DFT results

r²SCAN+rVV10 gives the band of the skeletal bend at CH bonded to two C and Ru (mixed with the bend of CH bonded to two C and Ru; skeletal bend at Ru bonded to five C and N; the higher in wavenumber of 2 such; 2 modes per cell) at the reacting site after the step N-H* + RuCp2 → N-Ru(C5H5)* + CpH on β-Si3N4(0001) with 6.0 NH2 and 6.0 NH per nm² (1.5 nm² cell) (remark: not checked against measurements; the product may have lower forms) an infrared intensity per cell for polarization perpendicular to the surface of 0.3 km/mol.

harmonic transition-state theory on RPBE//rev-vdW-DF2 gives the reaction AlH2(N(CH3)2)* → AlH(N(CH3)2)* + H* on Al/Cu-terminated η2-CuAl(001) (axes b < c < a) a log10(k1/s⁻¹), forward step, T = 200 °C of 5.9, a log10(k1/s⁻¹), forward step, T = 300 °C of 7.1, a log10(k1/s⁻¹), forward step, T = 400 °C of 8.0, a log10 of the reverse rate constant in s⁻¹ at 300 °C, per site at unit coverages of 7.7 and a log10 γ at 300 °C, γ = reaction probability per gas-surface collision of 0.0.

HSE gives N on O's site near the interface of amorphous HfO2 on amorphous InGaZn4O7 (1.9 Å into the amorphous InGaZn4O7 from interface 2, at a site bonded to 1 Ga + 1 In + 2 Zn) (remark: one site in one model) a total spin moment in charge state +5 of 0.00 μ_B, a nearest-neighbour distance of the N atom (N–O), q = +5 of 1.205 angstrom and a partial charge of the nitrogen atom from intrinsic atomic orbitals, charge state +5 of 0.25 e.

r²SCAN predicts that InN:Te (P63mc, [Te] = 2.0×10²¹ cm⁻³, 6.25% of N sites) (non-SOC calculation, ordered array of neutral impurities, host at its undoped r2SCAN lattice constants) (remark: not checked against measurements) has a number of free electrons donated by each dopant atom of 1.

HSE06 on r²SCAN+rVV10 geometries predicts that (Dy + Ta)-doped rutile TiO2 (16-f.u. cell, Ti sites substituted with 1 Dy and 1 Ta) (most stable configuration found, cell and ions fully relaxed, Cm symmetry) (remark: not checked against measurements; the rutile cell can't hold a distortion that may lower it; 4f levels left out) has a calculated band gap of 3.38 eV.

RPBE on rescaled r²SCAN geometries predicts that an isolated 1.28 nm thick (0001) slab of WC (P-6m2) (conduction along [1-100] at 300 K, ordered array of 6.8 chlorine adatoms per nm² on the upper face of 9 atomic layers ending in tungsten on both sides) (remark: not checked against measurements; the adsorbed atoms are so close that they probably repel and overlap) has a G_ball/W (ΔEF = -0.2 eV) of 5.45 G₀/nm, a G_ball/W (ΔEF = -0.1 eV) of 5.58 G₀/nm, a G_ball/W (ΔEF = +0.1 eV) of 6.27 G₀/nm and a G_ball/W (ΔEF = +0.2 eV) of 6.63 G₀/nm.

rev-vdW-DF2 predicts that the decomposition of surface-bound (CH3)3CNH2 to surface-bound CH3C(CH2)(CH3)NH2 and H on Ir(111) with 7.8 coadsorbed CO per nm² (simulation cell of 1.03 nm² in the surface plane) (remark: this method missed its lab check on clean surfaces' barriers; the layer rearranges into a higher form than its reference, and a lower one may exist) has an Ea from the adsorbed reactant of 1.15 eV, an apparent activation barrier, referenced to the gas-phase reactant of 0.32 eV and an ETS(covered) − ETS(clean), both relative to the gas phase of 1.26 eV.

r²SCAN predicts that chlorine on the oxygen site next to nitrogen on the oxygen site in α-Al2O3 (R-3c) (most favourable atomic arrangement for each defect charge) (remark: not checked against measurements) has an algebraically smallest eigenvalue of Pij, the elastic dipole tensor, in the +2 charge state with EF at the valence-band edge (positive if the crystal expands) of 13.5 eV, a middle eigenvalue of the elastic dipole tensor, charge state +2, EF at the valence band maximum (positive for lattice expansion) of 19.1 eV and a highest elastic dipole principal value for the defect with charge +2, Fermi level at the top of the valence band (expansion positive) of 37.6 eV.

ωB97M(2) with measured sublimation enthalpies gives the reaction NiCp(NO)(g) + 5 NH3(g) → Ni(s) + 5 HCN(g) + 15/2 H2(g) + NO(g) (remark: the same calculation in ωB97M-V missed its lab check) an enthalpy of reaction at 298 K of 9.31 eV.

HSE gives an O atom (bonded to 1 H at 0.97 Å, 1 Si at 1.70 Å and 1 In at 2.23 Å; bonded to the added H; 0.6 Å into the amorphous SiO2 from the interface) at N on O's site with added H (charge +6; 0.2 Å into the amorphous InGaZnO4 from the interface) in a stack of amorphous SiO2 on amorphous InGaZnO4 (model 2) (remark: one small model of the interface; includes a wider rearrangement of the stack; an unsure alignment) an O IAO charge (ground state) of -0.77 e.

RPBE on r²SCAN geometries predicts that beryllium on the niobium site in NbAl3 (I4/mmm) (chemical potentials bounded by the elemental phases or spontaneous vacancy formation, competing compounds not considered) (remark: not checked against measurements) has a heat of solution of bulk beryllium at the Nb-rich limit of 3.49 eV and a heat of solution of bulk beryllium at the Al-rich limit of 1.82 eV.

r²SCAN gives an O atom (bonded to 3 In; to 3 In and 1 Zn without the defect; 2.59 Å from the defect) at an O vacancy (charge +2; the missing O was bonded to 1 In and 2 Zn; nearest metals Zn at 2.1 Å, Zn at 2.1 Å, In at 2.5 Å, In at 3.4 Å and Zn at 3.5 Å) in amorphous indium-zinc oxide (1:1 In:Zn) (remark: such values missed their lab check; a learned potential made the glass) a C_Q(¹⁷O) of 5.68 MHz and a ηQ of 0.40.

PBE0-D3(BJ) on r²SCAN+rVV10 geometries predicts that the reaction Si-O + CH3OH → Si-OCH3 + H-O of one molecule with one Si-O bond in Zn2SiO4 with an amorphous structure (avg. over 3 typical bond sites) (remark: the same calculation in r2SCAN+rVV10 missed its lab check on reaction energies; a learned potential made the glass; the search is unsure in glasses with a metal; at some sites the attacked bond doesn't fully break; at some sites it includes a lasting rearrangement of the glass) has a reaction energy relative to the gas-phase molecule and the pristine glass (negative = exothermic) of 1.97 eV.

PBEsol on r²SCAN geometries predicts that Ga on Zr's site in amorphous Ru50Zr50 (mean over sites) (remark: not checked against measurements; a learned potential made the glass; only 1 site gave a value; sites were chosen for an easy hop of the host's atom) has a solute–vacancy binding energy for an adjacent Zr vacancy (positive = attraction) of 0.04 eV and a vacancy-mediated migration barrier into an adjacent Zr vacancy of 0.26 eV.

PBEsol ΔSCF on r²SCAN+rVV10 geometries gives a surface Cu atom (bonded to 9 Cu, and to Ti of the adsorbate; level with the adsorbate-free surface's top heavy atom) beside intact adsorbed Ti(OMe)4 on bare Cu(111) (coverage 1.14 per nm²) (remark: its lab check passed, but had no case like this) a Cu 2p3/2 binding energy (referenced to the Fermi level, calibrated to one measured line) of 932.60 eV and a ΔBE(Cu 2p3/2) vs. the substrate peak of -0.21 eV.

DD-PBE0 on HSE06 geometries gives fluorine on the oxygen site next to lanthanum on the zirconium site in monoclinic ZrO2 (P21/c) (charge +1, spin 1/2, on the O site with 3 Zr at a mean 2.09 Å, about C1 symmetry, nucleus: Zr with 7 O at 2.03 to 2.47 Å, 2.06 Å from the atom with the most spin) (remark: a lower, rearranged state exists; the isotropic part lacks core polarization) a ⁹¹Zr anisotropic hyperfine coupling constant b (A∥ = a + 2b) of 0.81 MHz.